AlTi2O5(023) surface (space group Cmcm, No. 63) by r²SCAN → γ_surf 0.95 J m-2
melilite-type Na2LiBe2F7(001) surface by r²SCAN → γ_surf 0.45 J m-2
ScHfSn (space group P4/nmm, No. 129) by r2SCAN, from the optical spectrum → free-carrier plasma energy 2.82 eV
barium tritelluride (space group P-42_1m, No. 113) by Boltzmann equation in the hybrid HSE06 → wave-like tunneling fraction of κL at 300 K from the Boltzmann transport equation with HSE06 13.42 %, HSE06 anisotropy ratio (max/min) of the lattice thermal conductivity at 300 K 1.12, HSE06 lattice thermal conductivity along the least conductive direction at 300 K 0.59 W m⁻¹ K⁻¹, mode-averaged phonon linewidth normalized by frequency at 300 K with the HSE06 hybrid functional 3.7 %, mean phonon thermal conductivity at 300 K from Boltzmann transport with the HSE06 hybrid functional 0.61 W m⁻¹ K⁻¹
Nb3C2 (space group Fddd, No. 70) by r2SCAN, from the optical spectrum → free-carrier plasma energy 2.83 eV
Ba3Ca4(105) surface (space group I4/mmm, No. 139) by r²SCAN → γ_surf 0.44 J m-2
Zr5Al3N (space group P6_3/mcm, No. 193) by r²SCAN → E_form -0.80 eV/atom
alpha-potassium nitrate (space group Pnma, No. 62) by HSE06 → E_form -0.98 eV/atom [experiment: formation enthalpy = -117.76 kcal/mol, or -1.0213 eV/atom (niter, 298 K)]
Hf2Sb3Te (space group Pnnm, No. 58) by r2SCAN+rVV10 → avg. imaginary dielectric constant from band-to-band transitions (800–2500 nm) 29.4, ⟨σ_abs⟩/V over the 700–1350 nm band for a small sphere in H₂O 4.41 μm² per μm³, ⟨σ_abs⟩/V over the 400–700 nm band for a small sphere in H₂O 10.4 μm² per μm³
Ta4C3 (space group R3m, No. 160) by the bands' velocities (r2SCAN, with PBEsol's spin-orbit correction) → plasma frequency (r2SCAN, with any SOC correction) 1.84 eV
wurtzite-derived zinc silicon nitride by r2SCAN with independent particles and HSE06's gap, at long wavelengths → independent-particle birefringence Δn in the long-wavelength limit 0.030, static refractive index in the independent-particle approximation 2.10 [experiment: ZnSiN2 (Pna21): refractive index = 2.179 (film, at 676.4 nm, in the basal plane, TE min guided mode, assumed to be n_x)]
PtTe5 (space group P-3m1), (01-14) surface by r²SCAN (remark: perhaps lowered by a distortion) → γ_surf 0.21 J m-2
Lu3AlO6 (space group Cmc2_1, No. 36) by r2SCAN+rVV10 → total magnetic moment per atom 0.00 μ_B/atom
Pt2Se3 (space group R-3m) by r²SCAN → total magnetic moment per atom 0.00 μ_B/atom
rhombohedral cadmium metastannate by DD-RSH-CAM with spin-orbit coupling → calculated bandgap energy 3.91 eV [experiment: band gap = 3.07 eV (ilmenite)]
Mn3Ga2Al2 (space group C2/m, No. 12) by r²SCAN → G 72 GPa, Young's modulus (Y) 173 GPa
monoclinic lanthanum tantalate by HSE06 → calculated Eg^dir 5.17 eV
AgZn2GaSe4 (space group Cm, No. 8) by r2SCAN+rVV10 → lattice contribution to the thermal conductivity at 300 K, maximized over direction (Boltzmann equation, r2SCAN functional) 1.74 W m⁻¹ K⁻¹
PbNiF6 (space group R-3, No. 148) by Boltzmann equation in r2SCAN (remark: without scattering by spins) → κL,max/κL,min at 300 K (r2SCAN, BTE) 1.46, smallest eigenvalue of the κL tensor at 300 K (r2SCAN-BTE) 4.62 W m⁻¹ K⁻¹, average lattice thermal conductivity at 300 K (r2SCAN) 5.32 W m⁻¹ K⁻¹
Ba3Nb4O12 (space group Im-3m) by r²SCAN (remark: without scattering by electrons; metallic, and in good metals electrons carry most of the heat; the lattice part leaves out scattering by electrons, so may be too high) → electronic thermal conductivity from the Wiedemann–Franz law at 300 K 39.00 W m⁻¹ K⁻¹, lattice thermal conductivity along the a axis at 300 K from the Boltzmann transport equation with r2SCAN 9.35 W m⁻¹ K⁻¹, κ_lat,b (300 K, BTE, r2SCAN) 9.35 W m⁻¹ K⁻¹, κL along c at 300 K (r2SCAN-BTE) 9.35 W m⁻¹ K⁻¹, average LTC at 300 K excluding isotope scattering, from r2SCAN Boltzmann transport calculations 9.38 W m⁻¹ K⁻¹, lattice contribution to the thermal conductivity at 300 K, maximized over direction (Boltzmann equation, r2SCAN functional) 9.35 W m⁻¹ K⁻¹
HfSb (space group P213), (110) surface by r²SCAN → work function φ 4.55 eV
CsAgO(110) surface (space group I4/mmm, No. 139) by r²SCAN → γ_surf 0.21 J m-2
Heusler Co2MnSi by r2SCAN+DMFT at 600 K with a fixed double counting, paramagnetic, with an assumed rate for phonons → DMFT-calculated specific electrical resistance at 600 K 170 micro-ohm cm, DMFT Seebeck coefficient at 600 K -25.2 uV/K
Rb2HgSnSe4 (space group I-42m, No. 121) by AMSET without the carriers' screening of phonons (r2SCAN's bands fitted to HSE06's, with spin-orbit coupling) → relative contribution of polar optical phonons to electron scattering in the pure crystal at 900 K 96 %, best-to-worst-axis S²σ ratio at 900 K from AMSET, at the electron concentration that maximizes the best-axis S²σ 2.7, maximum n-type power factor along the best axis at 900 K (AMSET) 12.7 μW/(cm K²), electrical conductivity at an electron concentration of 10¹⁹ cm⁻³ and 900 K (AMSET) 15 S/cm, electron mobility at n = 10¹⁹ cm⁻³ and 900 K (AMSET) 10 cm² V⁻¹ s⁻¹
Mg4VO5 (space group C2/m, No. 12), temperature: 300, grain: 50 by Boltzmann equation in r2SCAN+U (remark: without scattering by spins) → Tr(κph)/3 at 300 K from the phonon Boltzmann equation at the r2SCAN+U level 28.54 W m⁻¹ K⁻¹, smallest principal value of the lattice thermal conductivity tensor at 300 K from the Boltzmann transport equation with r²SCAN+U 21.40 W m⁻¹ K⁻¹, orientationally averaged lattice contribution to the thermal conductivity for a crystallite size of 50 nm at 300 K (DFT+U, r2SCAN functional) 14.0 W m⁻¹ K⁻¹
CaCuGe2 (space group Cmcm) by r2SCAN, harmonic → softest optical mode frequency at the Γ point (r2SCAN, negative for an unstable mode) 17 cm^-1, frequency of the top phonon branch at Γ at the r2SCAN level, ignoring LO-TO splitting 279 cm^-1, minimum r2SCAN phonon frequency at cell-doubling zone-boundary points (negative if imaginary) -31 cm^-1, r2SCAN most negative phonon frequency (0 if no imaginary modes) -31 cm^-1, max. phonon freq. (r2SCAN) 279 cm^-1
Ta2Nb5W5 (space group C2/m, No. 12) by r²SCAN → calculated bandgap energy 0.00 eV
MgZnTe2 (space group P-4m2, No. 115) by r²SCAN → lattice contribution to the thermal conductivity at 300 K, maximized over direction (Boltzmann equation, r2SCAN functional) 12.52 W m⁻¹ K⁻¹
Mg4ZnO5 (space group I4/m) by G0W0 with spin-orbit coupling → calculated bandgap energy 6.32 eV
Fe5Al6 (space group Immm, No. 71) by r²SCAN → α_sol (flat surface) 45 %, visible light transmittance of a film 10 nm thick 27 %, LSPR quality factor −ε′/ε″ (λ = 250 nm) 0.00, spectral reflectance at 250 nm 44 %
LiBaYTe3 (space group Cmcm, No. 63) by HSE06 → calculated bandgap energy 1.60 eV
Sc5MoN6(131) surface (space group C2/m, No. 12) by r²SCAN → work function φ 2.71 eV